{"formula": "Ti2TaCo6Pt3", "sg": "Pmm2, orthorhombic", "xc": "r²SCAN", "density of states within about 0.4 eV of the Fermi energy [states/eV per atom]": 0.777}
{"formula": "27R-SiC", "sg": "R3m, rhombohedral", "measured": "SiC (4H): band gap = 3.2 eV (approximate value)", "xc": "PBEsol", "computed energy band gap [eV]": 1.91}